DFT results

RbLiZn2Te3 (Ama2, orthorhombic) | r²SCAN | magnetization M: 0.00 μB/atom
Li6TeO6 (lithium orthotellurate) (R-3, rhombohedral) | r²SCAN+rVV10 | magnetization M: 0.00 μB/atom
Na2ThF6 (P321) | r²SCAN | magnetization M: 0.00 μB/atom
Li2BaSiTe4 (I-42m, tetragonal) | r²SCAN | magnetization M: 0.00 μB/atom
SrIn3 (P63/mmc, hexagonal) | r²SCAN | magnetization M: 0.00 μB/atom
SrNiZnSi (Cmcm, orthorhombic) | r²SCAN | magnetization M: 0.00 μB/atom
KPt3(CN)7 (C2, monoclinic) | r²SCAN | magnetization M: 0.00 μB/atom
LiNiPt2Sn2 (Cmmm, orthorhombic) | r²SCAN | magnetization M: 0.00 μB/atom